Simulation summary

In2Al3P2As3 (Imm2)
functional: revPBE+D3(BJ)
effective mass of electrons: 0.12 m_0